Simulation summary

Compound, System, Theory, Remark, "Binding energy relative to interstitial H 4.5 Å into amorphous Al2O3, bound positive, Fermi level at the amorphous InGaZn4O7 valence band edge [eV]", "E_b (positive if bound) vs. interstitial H 4.5 Å into amorphous Al2O3, E_F at mid-gap of amorphous InGaZn4O7 [eV]", "E_b (positive if bound) vs. interstitial H 4.5 Å into amorphous Al2O3, E_F at the conduction band minimum of amorphous InGaZn4O7 [eV]"
an O vacancy with added H near the interface of amorphous Al2O3 on amorphous InGaZn4O7, 1.9 Å into the amorphous Al2O3 from interface 1, HSE06 hybrid DFT, one site in one model; a lower structure may be missing; the passivant doesn't stay bonded at the defect; not checked against measurements, -0.45, -0.45, -0.45